RPBE run on tetragonal Mg2PbO4 (P4122), compare: structure finished: bandgap computed using the RPBE functional = 1.48 eV